[r²SCAN+rVV10] As2Se5(131) surface in Fdd2: γ_surf = 0.2 J m⁻²
[r²SCAN] ZnBeO2(120) surface in Pna2_1: γ_surf = 1.3 J m⁻²